First-principles data

Task: estimate the DFT-r2SCAN result for TmCuO2 (space group P63/mmc).
Answer: hole self-trapping energy 0.09 eV and depth of the self-trapped hole's level 0.76 eV